{"formula": "HfZr3Co4Ni4In4", "sg": "P-43m, no. 215", "xc": "LAK", "density of states within about 0.4 eV of the Fermi level [states/eV per atom]": 0.229, "spin polarisation near the Fermi level [%]": 53.63, "largest spin moment on one atom [μB]": 1.662}
{"formula": "MoPt2Al4", "sg": "R-3m", "case": "on the lattice of CrPt2Al4", "xc": "HSE06 hybrid DFT", "density of states within about 0.4 eV of the Fermi level [states/eV per atom]": 0.498}
{"formula": "Mo2Pt2Se5Te3", "sg": "P3m1, no. 156", "xc": "rVV10", "density of states within about 0.4 eV of the Fermi level [states/eV per atom]": 0.592}
{"formula": "HfScZn4", "sg": "P63mc, no. 186", "xc": "rev-vdW-DF2", "density of states within about 0.4 eV of the Fermi level [states/eV per atom]": 0.894}
{"formula": "ordered Ta0.5Nb0.5W3", "sg": "P4/mmm, no. 123", "xc": "BEEF-vdW", "density of states within about 0.4 eV of the Fermi level [states/eV per atom]": 0.413}
{"formula": "TaTiSn2Se8", "sg": "C2/m, no. 12", "xc": "r2SCAN meta-GGA", "density of states within about 0.4 eV of the Fermi level [states/eV per atom]": 0.342}
{"formula": "PdAgZnAl", "sg": "P-43m, no. 215", "xc": "BEEF-vdW", "density of states within about 0.4 eV of the Fermi level [states/eV per atom]": 0.282}
{"formula": "Ag5PdAl9", "sg": "R3", "case": "+2.4% biaxial strain in the (10-10) plane", "xc": "r2SCAN+D3(BJ)-ATM", "density of states within about 0.4 eV of the Fermi level [states/eV per atom]": 0.267}
{"formula": "Mn5Si3", "sg": "P63/mcm, no. 193", "xc": "revTPSS", "remark": "doubtful: the average over energy may be far from the value at the Fermi level itself, and can even change the other way", "density of states within about 0.4 eV of the Fermi level [states/eV per atom]": 1.060}
{"formula": "Sc2Hf2Pd9Pt3", "sg": "I4/mmm, no. 139", "xc": "r2SCAN-L", "density of states within about 0.4 eV of the Fermi level [states/eV per atom]": 0.468}
{"formula": "NbWMo2Co12", "sg": "P-6m2, no. 187", "xc": "r2SCAN meta-GGA", "density of states within about 0.4 eV of the Fermi level [states/eV per atom]": 0.632, "spin polarisation near the Fermi level [%]": -4.31, "largest spin moment on one atom [μB]": 0.598}
{"formula": "Co5Pd2Ni5", "sg": "C2/m, no. 12", "case": "(010) plane strained biaxially by -3%", "xc": "SOGGA", "density of states within about 0.4 eV of the Fermi level [states/eV per atom]": 1.179, "spin polarisation near the Fermi level [%]": -66.47, "largest spin moment on one atom [μB]": 1.769}
{"formula": "Ta3W2Mo", "sg": "Cmmm, no. 65", "xc": "BEEF-vdW", "density of states within about 0.4 eV of the Fermi level [states/eV per atom]": 0.754}
{"formula": "Nb3Pd4Si4", "sg": "Immm", "case": "on the lattice of Zr3Pd4Si4", "xc": "HSE06 hybrid DFT", "density of states within about 0.4 eV of the Fermi level [states/eV per atom]": 0.419}
{"formula": "Zr2Nb4TaMoGe4", "sg": "I4mm, no. 107", "xc": "GGA-PBEsol", "density of states within about 0.4 eV of the Fermi level [states/eV per atom]": 0.559, "elastic constant C11 [GPa]": 370.8, "elastic constant C12 [GPa]": 50.59, "elastic constant C13 [GPa]": 100.0, "elastic constant C33 [GPa]": 352.2, "elastic constant C44 [GPa]": 64.50}
{"formula": "TiMo3S2Se6", "sg": "P3m1, no. 156", "xc": "r2SCAN+D3(BJ)", "density of states within about 0.4 eV of the Fermi level [states/eV per atom]": 0.129}
{"formula": "Fe6NiIrAl8", "sg": "I4/mmm, no. 139", "xc": "GGA-PBEsol", "density of states within about 0.4 eV of the Fermi level [states/eV per atom]": 0.872, "spin polarisation near the Fermi level [%]": -47.35, "largest spin moment on one atom [μB]": 0.788, "orbital moment of the most magnetic element [μB]": 0.034}
{"formula": "TaV3Cu2", "sg": "Pm, no. 6", "xc": "GGA-PBEsol", "density of states within about 0.4 eV of the Fermi level [states/eV per atom]": 0.880}
{"formula": "HfMn2Ni9", "sg": "P4/mmm, no. 123", "case": "uniaxially strained by +0.75% along [100]", "xc": "GGA-PBEsol", "density of states within about 0.4 eV of the Fermi level [states/eV per atom]": 0.955, "spin polarisation near the Fermi level [%]": 15.82, "largest spin moment on one atom [μB]": 3.167, "energy relative to the unstrained cell [meV/atom]": 0.340, "uniaxial stress, positive in tension [GPa]": 1.301}
{"formula": "Ni3Zn2PtCu9", "sg": "Cm", "xc": "r2SCAN meta-GGA", "density of states within about 0.4 eV of the Fermi level [states/eV per atom]": 0.502}
{"formula": "HfV2SnS8", "sg": "P2/m, no. 10", "xc": "rVV10", "density of states within about 0.4 eV of the Fermi level [states/eV per atom]": 0.534, "spin polarisation near the Fermi level [%]": 67.83, "shear modulus (Hill average) [GPa]": 24.39, "Young's modulus (Hill average) [GPa]": 61.32, "largest spin moment on one atom [μB]": 1.093, "Poisson's ratio (Hill average)": 0.257}
{"formula": "Ga7N3As4", "sg": "R3m", "case": "at 16 GPa", "xc": "r2SCAN meta-GGA", "density of states within about 0.4 eV of the Fermi level [states/eV per atom]": 0.060}
{"formula": "Ti3Ru4Ni2Al3", "sg": "P-3m1", "case": "P-3m1 order with 67% unlike pairs", "xc": "GGA-PBEsol", "density of states within about 0.4 eV of the Fermi level [states/eV per atom]": 0.484}
{"formula": "W3VO8", "sg": "Pm, no. 6", "case": "in the Ti3VO8 lattice", "xc": "MS1", "density of states within about 0.4 eV of the Fermi level [states/eV per atom]": 0.433, "spin polarisation near the Fermi level [%]": 4.21, "largest spin moment on one atom [μB]": 1.689}